Simulation summary

Q: What does CCSD(T)//ωB97X-D3(BJ) give for the gas-phase protolysis SiH2Cl2 + HCOOH → SiHCl2OCHO + H2 (remark: the same calculation in ωB97M-V missed its lab check on activation energies)?
A: The activation enthalpy ΔH‡ at 298 K for the singlet pathway from isolated reactants is 95.8 kJ mol⁻¹.